First-principles data

compound, symmetry, functional, result
monoclinic neodymium(III) phosphate (NdPO₄), P2₁/c, DFT-r2SCAN, electron effective mass for density of states calculations 1.8 m_0; effective density of states in the conduction band at 300 K 6e+19 per cm³; energy of the next conduction band above the lowest one 0.00 eV; hole effective mass mp* 4.4 m_0; mdh* 4.8 m_0; valence band effective density of states Nv at 300 K 2.6e+20 per cm³
tetragonal Ba₃Tm₂O₅F₂, I4/mmm, DFT-r2SCAN, electron effective mass for density of states calculations 0.54 m_0; effective density of states in the conduction band at 300 K 1e+19 per cm³; energy of the next conduction band above the lowest one 0.12 eV; hole effective mass mp* 1.4 m_0; mdh* 4.5 m_0; valence band effective density of states Nv at 300 K 2.4e+20 per cm³
monoclinic LiSrYSe₃, C2/m, r²SCAN+rVV10, electron effective mass for density of states calculations 0.45 m_0; effective density of states in the conduction band at 300 K 7.6e+18 per cm³; energy of the next conduction band above the lowest one 0.76 eV; hole effective mass mp* 0.84 m_0; mdh* 1.6 m_0; valence band effective density of states Nv at 300 K 4.9e+19 per cm³
tetragonal Zn(BH₄)₂, I4₁22, DFT-r2SCAN, electron effective mass for density of states calculations 0.72 m_0; effective density of states in the conduction band at 300 K 1.5e+19 per cm³; energy of the next conduction band above the lowest one 1.22 eV; hole effective mass mp* 1.5 m_0; mdh* 1.4 m_0; valence band effective density of states Nv at 300 K 4.3e+19 per cm³
orthorhombic La₃O₂F₅, Pnma, DFT-r2SCAN, electron effective mass for density of states calculations 21 m_0; effective density of states in the conduction band at 300 K 2.4e+21 per cm³; energy of the next conduction band above the lowest one 0.00 eV; hole effective mass mp* 3.9 m_0; mdh* 9.2 m_0; valence band effective density of states Nv at 300 K 7e+20 per cm³
tetragonal Na₄Mg₃H₁₀, I4/mmm, DFT-r2SCAN, electron effective mass for density of states calculations 1.1 m_0; effective density of states in the conduction band at 300 K 3e+19 per cm³; energy of the next conduction band above the lowest one 0.34 eV; hole effective mass mp* 1.1 m_0; mdh* 2.1 m_0; valence band effective density of states Nv at 300 K 7.6e+19 per cm³
triclinic HgNiPaSe₃, P1̄, r²SCAN+rVV10, electron effective mass for density of states calculations 4.1 m_0; effective density of states in the conduction band at 300 K 2.1e+20 per cm³; energy separation to the next conduction band of the same spin 0.04 eV; hole effective mass mp* 2.5 m_0; mdh* 4.9 m_0; valence band effective density of states Nv at 300 K 2.8e+20 per cm³
monoclinic C₁₃H₁₁CdCl₂NO₅, P2₁, r²SCAN+rVV10, electron effective mass for density of states calculations 8.8 m_0; effective density of states in the conduction band at 300 K 6.6e+20 per cm³; energy of the next conduction band above the lowest one 0.00 eV; hole effective mass mp* 14 m_0; mdh* 10 m_0; valence band effective density of states Nv at 300 K 7.9e+20 per cm³